Calculated properties

K2AuF in No. 166 by SevenNet-l3i5 (machine-learned potential) → shear modulus (Hill average) 7.11 GPa, Young's modulus (Hill average) 17.40 GPa, elastic constant C11 19.65 GPa, elastic constant C12 8.37 GPa, elastic constant C13 4.88 GPa, elastic constant C33 19.22 GPa
CaLaInSn in No. 216 by PET-OMat-S (machine-learned potential) → shear modulus (Hill average) 10.12 GPa, Young's modulus (Hill average) 28.14 GPa, elastic constant C11 43.49 GPa, elastic constant C12 42.53 GPa, elastic constant C44 31.45 GPa, Poisson's ratio (Hill average) 0.391